Calculated properties

We ran GGA-PBEsol on a 4-atom Mn cluster on Ru(0001) (unreacted with the surface) (remark: the same calculation in r2SCAN+rVV10 missed its lab check) and found that its energy of the heaped or upright form less the flat-lying form is 1.76 eV.
When a 4-atom cobalt nucleus on the clean ZrN(100) surface (adsorption only, no surface reaction) is calculated with r2SCAN+rVV10 (remark: this method missed its lab check), the energy of the heaped or upright form less the flat-lying form is -0.26 eV.
When a supported W_3 cluster on bare m-HfO₂(1̄11) (adsorption only, no surface reaction) is calculated with rev-vdW-DF2 (remark: the same calculation in r2SCAN+rVV10 missed its lab check; rests on an intact structure that is metastable against reacting with the surface; the flat form isn't level), the energy of the heaped or upright form less the flat-lying form is 0.23 eV.
We ran GGA-PBEsol on Ag_2 on TiN(111):NH, with NH in all sites of the next N layer (adsorption only, no surface reaction) (remark: the same calculation in r2SCAN+rVV10 missed its lab check; the flat form may be barely stable, or a saddle; an idealized termination) and found that its energy of the heaped or upright form less the flat-lying form is -0.37 eV.
We ran rev-vdW-DF2 on a 3-atom aluminum nucleus on the clean MgO(100) surface (adsorption only, no surface reaction) (remark: the same calculation in r2SCAN+rVV10 missed its lab check) and found that its energy of the heaped or upright form less the flat-lying form is 0.05 eV.
We ran GGA-PBEsol on Ta cluster with 4 atoms on Cu(111) (adsorption only, no surface reaction) (remark: the same calculation in r2SCAN+rVV10 missed its lab check) and found that its energy of the heaped or upright form less the flat-lying form is 0.66 eV.
We ran rev-vdW-DF2 on a 6-atom Ir cluster on CH₃-terminated Si(111), with one CH₃ per top-layer Si atom (adsorption only, no surface reaction) (remark: the same calculation in r2SCAN+rVV10 missed its lab check; may include a change of the surface itself; a larger cell may hold a lower, longer shape; rests on an intact structure that is metastable against reacting with the surface; the flat form isn't level) and found that its energy of the heaped or upright form less the flat-lying form is -0.71 eV.
We ran GGA-PBEsol on a 3-atom Pd cluster on hydroxylated α-Al2O3(0001), with 15.3 bridging OH per nm² (unreacted with the surface) (remark: the same calculation in r2SCAN+rVV10 missed its lab check; the flat form isn't level) and found that its energy of the heaped or upright form less the flat-lying form is -0.34 eV.
We ran rev-vdW-DF2 on a 4-atom Cu cluster on α-cristobalite SiO2(101) with 4.9 single silanols per nm² (unreacted with the surface) (remark: the same calculation in r2SCAN+rVV10 missed its lab check; the flat form isn't level) and found that its energy of the heaped or upright form less the flat-lying form is 0.09 eV.
When Au cluster with 5 atoms on Rh(111) (adsorption only, no surface reaction) is calculated with GGA-PBEsol (remark: the same calculation in r2SCAN+rVV10 missed its lab check; a larger cell may hold a lower, longer shape), the energy of the heaped or upright form less the flat-lying form is 0.60 eV.
When Ni cluster with 6 atoms on Ag(111) (adsorption only, no surface reaction) is calculated with r2SCAN+rVV10 (remark: this method missed its lab check), the energy of the heaped or upright form less the flat-lying form is -0.08 eV.
We ran GGA-PBEsol on a 3-atom aluminum nucleus on the clean GaN(101̄0) surface (adsorption only, no surface reaction) (remark: the same calculation in r2SCAN+rVV10 missed its lab check) and found that its energy of the heaped or upright form less the flat-lying form is 1.05 eV.
When Mo_2 cluster on monolayer MoTe₂ (adsorption only, no surface reaction) is calculated with r2SCAN+rVV10 (remark: this method missed its lab check; rests on an intact structure that is metastable against reacting with the surface), the energy of the heaped or upright form less the flat-lying form is 0.15 eV.
We ran rev-vdW-DF2 on Rh_5 cluster on monolayer MoSe₂ (adsorption only, no surface reaction) (remark: the same calculation in r2SCAN+rVV10 missed its lab check; the flat form isn't level) and found that its energy of the heaped or upright form less the flat-lying form is -0.76 eV.
When a cluster of 3 Fe atoms on graphene (adsorption only, no surface reaction) is calculated with rev-vdW-DF2 (remark: the same calculation in r2SCAN+rVV10 missed its lab check), the energy of the heaped or upright form less the flat-lying form is -0.14 eV.
We ran GGA-PBEsol on Ag_4 cluster on monolayer WS₂ (adsorption only, no surface reaction) (remark: the same calculation in r2SCAN+rVV10 missed its lab check) and found that its energy of the heaped or upright form less the flat-lying form is -0.18 eV.
We ran RPBE on a 3-atom silver nucleus on the clean TaC(100) surface (adsorption only, no surface reaction) (remark: the same calculation in r2SCAN+rVV10 missed its lab check) and found that its energy of the heaped or upright form less the flat-lying form is 0.07 eV.
We ran r2SCAN+rVV10 on Ta_6 cluster on monolayer WSe₂ (adsorption only, no surface reaction) (remark: this method missed its lab check) and found that its energy of the heaped or upright form less the flat-lying form is -3.93 eV.
We ran RPBE on Al cluster with 5 atoms on Ir(111) (adsorption only, no surface reaction) (remark: the same calculation in r2SCAN+rVV10 missed its lab check; a larger cell may hold a lower, longer shape) and found that its energy of the heaped or upright form less the flat-lying form is 1.34 eV.
We ran RPBE on a 6-atom iridium nucleus on the clean RuAl(110) surface (adsorption only, no surface reaction) (remark: the same calculation in r2SCAN+rVV10 missed its lab check; a larger cell may hold a lower, longer shape) and found that its energy of the heaped or upright form less the flat-lying form is 1.15 eV.
When Cu_6 on β-Si₃N₄(101̄0) (4.5 NH₂ nm⁻² and 4.5 NH nm⁻²) (adsorption only, no surface reaction) is calculated with HSE06+D3(BJ)//r2SCAN+rVV10 (remark: the same calculation in r2SCAN+rVV10 missed its lab check; may include a change of the surface itself), the energy of the heaped or upright form less the flat-lying form is -0.07 eV.
We ran GGA-PBEsol on a 4-atom Mg cluster on W(110) (unreacted with the surface) (remark: the same calculation in r2SCAN+rVV10 missed its lab check) and found that its energy of the heaped or upright form less the flat-lying form is 1.60 eV.
When a supported Ir_4 cluster on bare WC(0001), W-terminated (adsorption only, no surface reaction) is calculated with RPBE (remark: the same calculation in r2SCAN+rVV10 missed its lab check; a larger cell may hold a lower, longer shape), the energy of the heaped or upright form less the flat-lying form is 2.81 eV.
When a 6-atom W cluster on Ta(110) (unreacted with the surface) is calculated with GGA-PBEsol (remark: the same calculation in r2SCAN+rVV10 missed its lab check), the energy of the heaped or upright form less the flat-lying form is 1.81 eV.